Calculated properties

Q: What does rev-vdW-DF2 give for a 2D sheet of O2 Pb1 Sn1 (P4mm, no. 99) (number of layers: 2)?
A: The mean nearest-neighbour distance is 2.278 Å, the thickness t measured between outermost atomic centres is 7.482 Å and the mean layer spacing is 5.091 Å.

Q: What does PBEsol give for the (001) surface of CoF2 (P42/mnm) (4.8 Å film)?
A: The mean nearest-neighbour distance is 1.891 Å, the slab thickness between the outermost nuclei is 3.121 Å and the closest atom–atom distance is 1.868 Å.

Task: estimate the PBEsol result for a (100)-oriented ordered Ga0.25Al0.75N surface (Pmn2_1, no. 31) (d_slab = 6.3 Å).
Answer: mean nearest-neighbour distance 1.831 Å, slab thickness between the outermost nuclei 4.815 Å and closest atom–atom distance 1.790 Å

Q: What does r²SCAN give for a (110)-oriented C4 Nb2 Ta1 Ti1 surface (P4mm, no. 99) (d_slab = 11.1 Å)?
A: The mean nearest-neighbour distance is 2.141 Å, the slab thickness between the outermost nuclei is 9.057 Å and the closest atom–atom distance is 2.068 Å.

Task: estimate the PBEsol result for a (010)-oriented Co1 Fe1 Ni1 surface (Imm2, no. 44) (d_slab = 8.8 Å).
Answer: mean nearest-neighbour distance 2.433 Å, slab thickness between the outermost nuclei 6.992 Å and closest atom–atom distance 2.417 Å

Task: estimate the r²SCAN result for a (11-20)-oriented cadmium tin arsenide surface (R-3m, no. 166) (d_slab = 4.0 Å).
Answer: mean nearest-neighbour distance 2.529 Å, slab thickness between the outermost nuclei 3.397 Å and closest atom–atom distance 2.495 Å

Q: What does PBEsol give for a (010)-oriented ordered Hf0.5Zr0.5Si surface (P2_1/c, no. 14) (d_slab = 13.8 Å)?
A: The mean nearest-neighbour distance is 2.554 Å, the slab thickness between the outermost nuclei is 12.24 Å and the closest atom–atom distance is 2.413 Å.

Task: estimate the PBEsol result for the (0001) surface plane of heazlewoodite (nickel subsulfide) (d_slab = 7.0 Å).
Answer: mean nearest-neighbour distance 2.189 Å, slab thickness between the outermost nuclei 5.926 Å and closest atom–atom distance 2.154 Å

Task: estimate the PBEsol result for a (100)-oriented Au1 Ge2 Ru1 surface (Pmn2_1, no. 31) (d_slab = 5.5 Å).
Answer: mean nearest-neighbour distance 2.448 Å, slab thickness between the outermost nuclei 3.763 Å and closest atom–atom distance 2.396 Å

Task: estimate the PBEsol result for a (11-20)-oriented As2 In3 Sb1 surface (P3m1, no. 156) (d_slab = 6.6 Å).
Answer: mean nearest-neighbour distance 2.665 Å, slab thickness between the outermost nuclei 5.238 Å and closest atom–atom distance 2.617 Å

Q: What does PBE give for a (110)-oriented gadolinium vanadate surface (I4_1/amd, no. 141) (d_slab = 5.1 Å)?
A: The mean nearest-neighbour distance is 1.817 Å, the slab thickness between the outermost nuclei is 4.560 Å and the closest atom–atom distance is 1.696 Å.

Task: estimate the PBE+D3(BJ) result for a 2D sheet of ordered Zr0.5Ti0.5Se1.5Te0.5 (Pm, no. 6) (number of layers: 3).
Answer: mean nearest-neighbour distance 2.620 Å, thickness t measured between outermost atomic centres 15.90 Å and mean layer spacing 6.193 Å

Task: estimate the PBE result for the (010) surface of WMo (Cmmm) (11.2 Å film).
Answer: mean nearest-neighbour distance 2.689 Å, slab thickness between the outermost nuclei 8.825 Å and closest atom–atom distance 2.675 Å

Q: What does PBEsol give for a (11-20)-oriented As2 Be1 Ge1 surface (R3m, no. 160) (d_slab = 7.6 Å)?
A: The mean nearest-neighbour distance is 2.271 Å, the slab thickness between the outermost nuclei is 6.251 Å and the closest atom–atom distance is 2.177 Å.

Task: estimate the PBEsol result for a (11-20)-oriented NiAs-type PtSn surface (P6_3/mmc, no. 194) (d_slab = 4.1 Å).
Answer: mean nearest-neighbour distance 2.685 Å, slab thickness between the outermost nuclei 2.947 Å and closest atom–atom distance 2.685 Å

Task: estimate the rev-vdW-DF2 result for a 2D sheet of dibasic lead sulfate (Pb3SO6) (P2_1/m, no. 11) (1L).
Answer: mean nearest-neighbour distance 1.900 Å, thickness t measured between outermost atomic centres 6.434 Å, a-axis lattice constant 5.796 Å and cell parameter along the b axis 7.179 Å